crystal; symmetry; case; functional; remark; result
cubic yttrium sesquioxide; Ia-3, No. 206; nitrogen incorporated on the oxygen sublattice next to nitrogen incorporated on the oxygen sublattice, charge -1, spin 1/2, about C2 symmetry, nucleus: N with 4 Y at 2.25 to 2.35 Å, part of the defect and with the most spin, mean of 2 alike; DD-PBE0 on HSE06 geometries; this charge is never the stable one; "¹⁴N Fermi contact hyperfine constant 18.7 MHz; ¹⁴N anisotropic hyperfine constant b (A∥ = a + 2b) 21.8 MHz; ¹⁴N nuclear quadrupole coupling constant 3.73 MHz; Voronoi spin population of the atom 0.476 electrons"
Sc,Cl-codoped monoclinic ZrO2 (P21/c) with Sc on 6.25% of cation sites and Cl on 3.12% of anion sites; -; 0 GPa, Zr30Sc2O62Cl2 quasirandom supercell, single configuration; r²SCAN+rVV10; -; "mass density ρ 5.738 g/cm³; effective polar optical phonon frequency 338 cm⁻¹"
reaction SiH4* → SiH3* + H* on Ni-terminated δ-Ni2Si(100) (axes b < a < c) precovered with 2.9 CH2CHCH2 per nm²; -; slab area 1.05 × 10⁻¹⁴ cm² per cell; harmonic transition-state theory on RPBE//rev-vdW-DF2; "the layer rearranges into a higher form than its reference, and a lower one may exist; no saddle was found on the path"; "lg(k_rev/s⁻¹) at 300 °C, site-normalised, unit coverages 12.6; log10 γ (reaction probability per gas-phase collision with the surface, no blocking by the layer, 300 °C) -0.1"
bare rutile GeO2(110); -; etch step CH2F2(g) → CH2F (on 1 O) + F (on 1 Ge) (CH2F2 breaking its C-F bond), 1.07 nm² cell; r²SCAN+rVV10; sensitive to the slab's thickness; outward supercell dipole with surface-bound products minus that of the starting surface 0.18 e Å
amorphous W39Si23N38 with one W atom replaced by Ga; -; avg. over sites; DFT-r2SCAN; a learned potential made the glass; "Bader charge of Ga 0.52 e; volume assigned to gallium by Bader partitioning of the charge density 13.2 Å³; local moment on the Ga atom 0 μB; shortest interatomic distance from Ga 2.06 Å"
wz-Al0.75Sc0.25N:Mg,Si with 8.33% Mg and 8.33% Si as percentages of all cation sites; -; zero stress, single Al28Sc12Si4Mg4N48 SQS, lowest-energy unconstrained switching path found, 48 f.u. reversed; DFT-r2SCAN; not checked against measurements; polarization reversal barrier 67.6 meV per formula unit
polar Pca2₁ phase of HfO2 with 6.25 cat.% Al and 6.25 cat.% Nb; -; (001) film, biaxial strain ε = -2%, one Hf28Al2Nb2O64 quasirandom cell, lowest-lying unconstrained +P to −P path found, 32 f.u.; DFT (LDA); "not checked against measurements; the path passes a structure below both polar states"; polarization reversal barrier 31.0 meV per formula unit
α-AlF3 (01-12) surface with one additional AlF3 unit on it; -; "ligand transfer F* + TiCl4 → Cl* + TiFCl3, which hands Cl to the added Al atom (originally bonded to 5 F; already with 2 Cl in place of as many F), periodic surface cell, 1.92 nm² in area"; RPBE//r²SCAN+rVV10; "r2SCAN+rVV10 missed its lab check on barriers; a higher saddle may lie on the way; a lower path may exist; other bonds change too; the barrier may be largely the molecule's release from another site; the product has a lower form"; overall barrier including desorption (largest rise from any state to a later one) 0.60 eV
vapor-phase conversion of RhH(PF3)3 and N2O to RhH(O)(PF3)3 and N2 via oxygen transfer; -; -; PBE0-D3(BJ)//ωB97X-D3(BJ); "the same calculation in ωB97M-V missed its lab check on transition metals' reaction enthalpies; a species has a lower, rearranged form; a species is a high-lying triplet, not what would really form"; 298 K reaction enthalpy 30.1 kJ/mol
surface reaction Ta(CH3)3Cl2* → Ta(CH2)(CH3)2Cl2* + H* over Si-terminated TaSi2(10-12) with a preadsorbed H density of 13.8 per nm²; -; slab area 1.53 × 10⁻¹⁴ cm² per cell; rev-vdW-DF2; "this method missed its lab check on clean surfaces' barriers; the surface itself rearranges; it binds differently on the clean surface"; ΔETS relative to the clean surface (gas-phase reference for both) 2.00 eV
amorphous In-Ga oxide (In:Ga = 1:1); -; "O atom (bonded to 1 In and 2 Ga; 3.54 Å from the defect) at an O vacancy holding one H (charge -1; as H on metal; the missing O was bonded to 1 In and 3 Ga; nearest metals In at 1.5 Å, Ga at 1.7 Å, Ga at 2.1 Å, Ga at 2.7 Å and Ga at 3.0 Å)"; DFT-r2SCAN; "not checked against measurements; a learned potential made the glass; metals trap two of the electrons, and in HSE06 such forms are almost never as stable as charge +1; includes a lasting rearrangement of the glass; without the cell's charged background, about 0.2 eV higher per unit of positive charge; with the core hole its sign may differ"; "initial-state oxygen 1s core-electron binding energy minus its mean value in the film without defects -0.33 eV; initial-state O 1s core-level shift (CLS) from the same atom's binding energy in the pristine structure -0.29 eV"
[ReO3(C4H5O6)(H2O)] in aqueous solution; -; "distorted octahedral, singlet, ligand bound by 1 alcohol O and 1 carboxyl O, protonated at alcohol O and carboxyl O ×2; ligand, in any protonation state: L-tartrate"; ωB97M-V/SMD//B3LYP-D4 with no outer waters; -; "ε_HOMO -10.582 eV; lowest virtual orbital energy εL (possibly a diffuse state) -0.485 eV; solvation energy ΔE_solv in implicit solvent -158.2 kJ/mol; molecular electric dipole moment 12.84 D"
SiO2(101) surface (α-cristobalite) bearing 4.9 OH/nm² as single silanols; -; "reaction O-Co(C5H5)* + NH3 → O-Co(NH2)* + CpH (co-reactant's ligand exchange; following O-H* + CoCp2 → O-Co(C5H5)* + CpH; the grafted Co is bonded to one O and one OH of the surface), slab model with a 1.63 nm² lateral cell"; RPBE//r²SCAN+rVV10; "not checked against measurements; its electronic state is in doubt; the reference surface isn't in its lowest form"; "binding energy before reaction (negative if bound) -0.99 eV; net reaction energy including product desorption, from separated reactants to separated products 0.82 eV; reaction energy ΔE, separated reactants → separated products, at the most favorable site found 0.73 eV; reaction energy to the adsorbed product state, referenced to the separated reactants, before desorption 0.34 eV"
bare Au(111) surface; -; ordered monolayer of the amine C18H39N (R-NH2 → RNH2*, R = octadecyl), areal density 5.49 nm⁻², 2-molecule supercell; BEEF-vdW on rev-vdW-DF2 geometries; "this kind of calculation missed its lab check; such changes were mostly too negative; without the herringbone reconstruction; not every molecule is bonded to the surface"; work function shift ΔΦ on coating -2.06 eV
reaction Ti(CH3NCH2)(N(CH3)2)2(Cp)* → Ti(N(CH3)2)2(Cp)* + CH3NCH2* on Si-terminated TiSi(210) (axes b < c < a); -; -; harmonic transition-state theory on optB88-vdW//rev-vdW-DF2; "the same calculation in rev-vdW-DF2 missed its lab check on barriers; the barrier may be too low, as DFT didn't follow the whole path"; "decadic logarithm of the forward rate coefficient in s⁻¹ at 200 °C 11.1; decadic logarithm of the forward rate coefficient in s⁻¹ at 300 °C 11.4; decadic logarithm of the forward rate coefficient in s⁻¹ at 400 °C 11.6; lg(k_rev/s⁻¹) at 300 °C, site-normalised, unit coverages 0.8"
Mo3Si; Pm-3n; interstitial N, under 1 bar of N2, if no compound forms; DFT-r2SCAN; not checked against measurements; "log₁₀ ceq (dissolved N atoms per host atom, T = 100 °C) -35.8; log₁₀ ceq (dissolved N atoms per host atom, T = 400 °C) -21.5; log₁₀ ceq (dissolved N atoms per host atom, T = 800 °C) -14.8"
Ru at the Ir(111)/TiN(001) coincidence interface; -; 1 solute per 1.02 nm², 16:11 surface unit cell match, twist angle 4.3°, TiN strain 3.6% and 0.3%; DFT-r2SCAN; "not checked against measurements; an idealized interface, with no sites tried inside the TiN"; free-surface segregation energy of a solute from a substitutional site in bulk Ir to the TiN fracture surface (negative if bound) 3.13 eV
clean NiAl(110) slab; -; "C atom (in a molecule with no bond to the surface; bonded to 3 H and C) of intact adsorbed Pt(MeCp)Me3, adsorbed at a surface density of 1.08 × 10¹⁴ per cm²"; r²SCAN ΔSCF on r²SCAN+rVV10 geometries; not checked against measurements; "core-level C 1s binding-energy shift (relative to C bonded to 3 H and C in gaseous Pt(MeCp)Me3, after adding the adsorbate-free surface's work function) -1.12 eV; initial-state part of the C 1s shift (relative to C bonded to 3 H and C in gaseous Pt(MeCp)Me3, after adding the adsorbate-free surface's work function) 0.46 eV; final-state (screening) part of the C 1s shift (relative to C bonded to 3 H and C in gaseous Pt(MeCp)Me3, after adding the adsorbate-free surface's work function) -1.58 eV"
amorphous Al2O3 on amorphous InGa3Zn2O8; -; "Zn atom (bonded to 4 O at 2.00 to 2.05 Å; bonded to the added O; 5.9 Å into the amorphous InGa3Zn2O8 from the interface) at interstitial O (charge -2; 6.5 Å into the amorphous InGa3Zn2O8 from the interface) in a stack"; DFT-HSE06; "one small model of the interface; includes a wider rearrangement of the stack; atoms move off their sites"; Zn IAO charge (ground state) 1.53 e
the gas-phase dissociation InCl2(hmds)⁻ → InCl(hmds)⁻ + Cl; -; hmds: bis(trimethylsilyl)amido; ωB97M-V//ωB97X-D3(BJ); not checked against measurements; 0 K dissociation energy 2.92 eV
clean (010)-oriented β-Ga2O3 surface; -; "etch step *OH + *OH → *O + H2O(g) (H2O forming from OH and a neighbouring OH; once the site has reacted with 2 HF), simulation box with 1.37 nm² in-plane area"; RPBE//r²SCAN+rVV10; "not checked against measurements; the initial surface may have a lower form; the surface is metastable, as it has a lower form"; energy of reaction to form the isolated products 2.12 eV
niobium trialuminide (NbAl3); I4/mmm, No. 139; Cl bound to the Nb vacancy; RPBE on rescaled r²SCAN geometries; not checked against measurements; "common logarithm of the vacancy content per matrix atom that puts half of the Cl in Cl–vacancy complexes at 100 °C -60.1; common logarithm of the vacancy content per matrix atom that puts half of the Cl in Cl–vacancy complexes at 400 °C -33.3; common logarithm of the vacancy content per matrix atom that puts half of the Cl in Cl–vacancy complexes at 800 °C -20.9"
interstitial O near the interface of amorphous HfO2 on monolayer MoS2; -; 0.1 Å into the monolayer MoS2 from interface 2, bonded to 3 Hf at charge +2, bonded to 3 Hf at charge -2, Fermi level at the VBM of monolayer MoS2, against O2 molecules; HISS; "one site in one model; the defect moves or rebonds away from this site; its depth differs with its charge; not checked against measurements"; E_f (q = -2) 3.58 eV
alpha-gallium mononitride; -; fluorine interstitial next to calcium incorporated on the gallium sublattice, Cs-symmetric defect, net charge -2; HSE06 at r²SCAN's lattice; further local modes may be missing; ⟨d(F–Ga)⟩ over 2 Ga neighbors of the defect F 2.000 Å